formula; symmetry; system; functional; result
CuMg5O6; C2/m; temperature: 300 K; r2SCAN; "cubic forces at classical thermal displacements percent of harmonic 14; four phonon percent of heat carrying phonons scattering 7"
BaCrAsO6; P312; temperature: 600 K; r²SCAN+U; "cubic forces at classical thermal displacements percent of harmonic 19; four phonon percent of heat carrying phonons scattering 11; tunnelling percent of conductivity 19"